compound & method & Ca-C bond distance, center to ligand [angstrom] & IAO atomic charge at the Ca center [e] & Bader charge of the central Ca atom [e] \\
\hline
gaseous CaEt2 & PBE0-D3(BJ) & 2.344 & 1.72 & 1.49 \\